TiNbRu2, (110) film, about 9 Å thick, with Co for the outermost Ru
functional: DFT (r2SCAN)
remark: doubtful
density of states within about 0.2 eV of the Fermi level: 0.785 states/eV per atom

FeB-type titanium monosilicide(001) slab, 14.9 Å film
functional: DFT (r2SCAN)
density of states within about 0.2 eV of the Fermi level: 0.635 states/eV per atom

tellurium(001) slab in Pm3̄m, 6.4 Å film
functional: DFT (LDA)
density of states within about 0.2 eV of the Fermi level: 0.776 states/eV per atom

NbWO4 in Cmmm, (100) surface, 3.5 Å film
functional: DFT (PBE)
density of states within about 0.2 eV of the Fermi level: 0.642 states/eV per atom